RuNbP in Pnma, (001) facet, 10.7 Å film by DFT-r2SCAN -> average nearest-neighbour interatomic distance 2.427 Å, extent of the slab's atomic coordinates along the surface normal 9.312 Å, minimum atomic pair distance r<sub>min</sub> 2.301 Å
eta2-CuAl, substitutional mercury impurity at the aluminum site (HgAl) (next to 3 Al and 8 Cu), 5% Hg by r2SCAN+SOC -> N(E) within ~0.4 eV of E<sub>F</sub> 0.210 states/eV per atom
IrAu2Zn5 in C2/m, neutral B interstitial, 32-atom cell, from the pure elements by MACE-MPA-0 (machine-learned potential) -> E<sub>form</sub> 1.09 eV
HfVO4 in I41md by DFT (LDA) -> N(E) within ~0.4 eV of E<sub>F</sub> 0.397 states/eV per atom, near-E<sub>F</sub> spin polarization 82.66 %, largest on-site spin moment 0.776 Bohr magnetons
Ga<sub>3</sub>Co<sub>2</sub>RhZr<sub>3</sub> in P-62m, (10-10) facet, 18.0 Å film by HSEsol (remark: doubtful: it includes the strain energy of another functional's geometry) -> E<sub>surf</sub> 2.43 J m-2
InZnPtZr, (110)-cut slab, about 9 Å thick, with Al for the outermost In by DFT-r2SCAN -> E<sub>vac</sub> − E<sub>VBM</sub> 4.38 eV
HgPb<sub>2</sub>S<sub>3</sub> in C2/m by HISS+SOC -> computed E<sub>g</sub> 1.30 eV
Au2Pd3Sn2 in C2/m, (001) surface, 13.0 Å film by DFT-PBEsol -> N(E) within ~0.2 eV of E<sub>F</sub> 0.382 states/eV per atom
ordered HfS<sub>1.6</sub>Se<sub>0.4</sub> in C2/m by r2SCAN+D3(BJ) (remark: doubtful) -> conduction-band effective mass 0.61 m0
Ni<sub>12</sub>Ca<sub>2</sub>P<sub>7</sub> in P-6, substitutional tellurium impurity at the phosphorus site (TeP) (9-fold site), 1 in 14 by PET-OMAD-S (machine-learned potential) -> substitution energy E<sub>sub</sub> 1.81 eV
CaGeO3 perovskite in Pnma, Na substituting for Ca, 1 in 8 by DFT-PBEsol -> computed largest eigenvalue gap in the neighborhood of the Fermi level 2.265 eV, computed HOMO-LUMO gap 0.000 eV
Zn<sub>3</sub>Ni<sub>12</sub>Ge in Im-3m by DFT-r2SCAN (remark: doubtful: it includes the strain energy of another functional's geometry) -> enthalpy of formation -0.15 eV/atom
FeZnPO<sub>5</sub> in P-1, neutral iron on the zinc site (FeZn), 32-atom cell by r2SCAN+rVV10 -> total magnetic moment per cell 4 Bohr magnetons, largest on-site spin moment 3.929 Bohr magnetons
PbMnTeO<sub>6</sub> in P312, substitutional fluorine impurity at the oxygen site (FO), 16.7% F by DFT-r2SCAN (remark: not the ground state) -> total magnetic moment per cell 4 Bohr magnetons, largest on-site spin moment 3.424 Bohr magnetons
trirutile WNbLiO<sub>6</sub> by DFT (LDA) -> computed largest eigenvalue gap in the neighborhood of the Fermi level 2.405 eV, computed HOMO-LUMO gap 2.405 eV
Cr5Ir in P4/mmm by SevenNet-l3i5 (machine-learned potential) -> Voigt–Reuss–Hill shear modulus 44.97 GPa, Young's modulus (Voigt–Reuss–Hill average) 125.3 GPa, single-crystal elastic constant C11 239.4 GPa, single-crystal elastic constant C12 158.4 GPa, single-crystal elastic constant C13 181.9 GPa, single-crystal elastic constant C33 237.2 GPa
Rb<sub>2</sub>Cs<sub>2</sub>OAt<sub>2</sub> in I4/mmm, (100) facet, 8.5 Å film by DFT-HSE06 -> average nearest-neighbour interatomic distance 3.097 Å, extent of the slab's atomic coordinates along the surface normal 5.862 Å, minimum atomic pair distance r<sub>min</sub> 2.719 Å
ordered Sr<sub>2</sub>CuO<sub>2</sub>Br<sub>0.5</sub>Cl<sub>0.5</sub>I in Amm2 by SevenNet-0 (machine-learned potential) -> average volume per atom 22.8 Å³ per atom
Pt<sub>3</sub>HfS<sub>8</sub> in C2/m, substitutional aluminum impurity at the platinum site (AlPt) (site 2 of 2), 1 in 9 by HSE06+D3(BJ) (remark: doubtful) -> total magnetic moment per cell 0.249 Bohr magnetons, largest on-site spin moment 0.032 Bohr magnetons
ordered Ta<sub>0.8</sub>Nb<sub>0.2</sub> in I4/m by PET-OMat-S (machine-learned potential) -> single-crystal elastic constant C44 28.46 GPa, isotropic Poisson ratio (VRH) 0.423, longitudinal acoustic velocity (polycrystalline average) 3.884 km s⁻¹, transverse acoustic velocity v<sub>T</sub> in polycrystalline form 1.422 km s⁻¹, Debye temperature from elastic constants 182.5 K
V<sub>2</sub>Nb<sub>4</sub>CN<sub>5</sub> in P3m1, substitutional sulfur impurity at the nitrogen site (S<sub>N</sub>) (site 4 of 5), 1 in 20 by r2SCAN+SOC -> N(E) within ~0.4 eV of E<sub>F</sub> 0.350 states/eV per atom
V2AlC MAX phase in P63/mmc, Ag substituting for Al, 1 in 8 by DFT-HSE06 (remark: doubtful: it includes the strain energy of another functional's geometry) -> substitution energy E<sub>sub</sub> 1.58 eV
Cr<sub>3</sub>C<sub>2</sub> in R-3c, (0001) facet, 4.5 Å film by DFT (LDA) -> E<sub>surf</sub> 3.60 J m-2
HfSTe in P2/m, nanosheet, 2 layers by r2SCAN+D3(BJ) -> cleavage energy 0.35 J m-2